Calculations on AlZn₃ in R-3m, #166 (biaxially strained by +1.5% in the (0001) plane) with PET-OMat-S (machine-learned potential) yield a strain energy per atom of 0.054 meV per atom and a mean in-plane stress (negative in compression) of -0.150 GPa. Calculations on cotunnite hafnium(IV) oxide (-1% axial strain in the [010] direction) with PET-OMat-S (machine-learned potential) yield a strain energy per atom of 0.768 meV per atom and a σ_uniaxial (tensile > 0) of -2.576 GPa. Calculations on MoNi₂Al in P4/mmm, #123 ([110]–[001] shear strain: +4.5%) with PET-OMat-S (machine-learned potential) yield a strain energy per atom of 11.35 meV per atom and a shear stress σ_s of 6.431 GPa. Calculations on aluminium monoxycarbide in P-4m2, #115 (biaxially strained by +2% in the (001) plane) with PET-OMAD-S (machine-learned potential) yield a strain energy per atom of 3.806 meV per atom and a mean in-plane stress (negative in compression) of 3.213 GPa.